{"formula": "polar orthorhombic (Pca21) Hf0.5Zr0.5O2 with Gd on 6.25% of the cation sites and compensating vacancies on 1.56% of the O sites", "case": "(001) film at -3% biaxial strain, one quasi-random Hf15Zr15Gd2O63 cell, uniform polarization reversal with the polar and spacer layers swapping roles", "xc": "r²SCAN", "remark": "the same calculation in r2SCAN+rVV10 missed its lab check; real films switch at far lower fields", "theoretical intrinsic coercivity from the steepest slope of the polarization-reversal path, forward [MV/cm]": 11.4, "intrinsic switching field from the maximum slope of the energy path, backward [MV/cm]": 7.3}
{"formula": "w-Al0.67Sc0.33N:La with La at 8.33% of cation sites", "case": "ε = -2% (biaxial), (0001) film, Al28Sc16La4N48 SQS supercell, collective wurtzite-to-wurtzite inversion via the layered-hexagonal geometry", "xc": "r2SCAN+rVV10", "remark": "not checked against measurements", "switching barrier Eb [meV per formula unit]": 432.7, "ΔE(reversed − initial), same dopant site occupancy [meV per formula unit]": 12.1, "½ΔP on switching, c-axis component [μC/cm²]": 116.1}
{"formula": "silicon(IV) oxide", "sg": "P3121", "case": "α-quartz phase, tensile loading in the [10-10] direction, remaining stresses relaxed to zero", "xc": "GGA-PBEsol", "true axial stress σt under 27.5% tensile strain [GPa]": 40.4, "true axial stress σt under 30% tensile strain [GPa]": 45.1, "true axial stress σt under 32.5% tensile strain [GPa]": 49.4, "true axial stress σt under 35% tensile strain [GPa]": 53.8, "true axial stress σt under 37.5% tensile strain [GPa]": 57.8, "true axial stress σt under 40% tensile strain [GPa]": 61.5}
{"formula": "alpha-Al2O3", "sg": "R-3c", "case": "Y on Al's site, charge +1, spin 1/2, about C1 symmetry, nucleus: Y with 8 O at 2.06 to 3.07 Å, part of the defect, 4.19 Å from the atom with the most spin", "xc": "PBEsol on HSE06 geometries", "atomic spin population (Voronoi partitioning) [electrons]": 0.009}